DFT results

GaN(0001) with OH on three of every four top Ga atoms and H2O on the fourth, with adsorbed AsH3, non-dissociative adsorption, θ = 0.95 nm⁻² by ωB97M-V//r2SCAN+rVV10 (remark: not checked against measurements; the slab has an unscreened polarization field; the surface is metastable, as it has a lower form) => E_ads (negative for stable adsorption) -0.23 eV
C2H4 on an a-HfO2 slab with a surface density of 6.7 F per nm², non-dissociative adsorption, θ = 0.84 nm⁻² by rev-vdW-DF2//r2SCAN+rVV10 (remark: not checked against measurements; one small patch, and a learned potential made the glass; the surface is metastable, as it has a lower form) => E_ads (negative for stable adsorption) -0.50 eV
OH adsorbed on Si(100)-(2×1), with one Br on each dimer atom, coverage 0.85 per nm², intact by r2SCAN+rVV10 (remark: not checked against measurements; a bond of the surface opens) => E_ads (negative for stable adsorption) -2.58 eV
CH3* on Ru(0001) with C5H5 preadsorbed at 1.3 nm⁻², supercell area of 1.59 nm² by RPBE//rev-vdW-DF2 (remark: the same calculation in rev-vdW-DF2 missed its lab check on clean surfaces) => adsorption energy (negative values indicate binding) -1.66 eV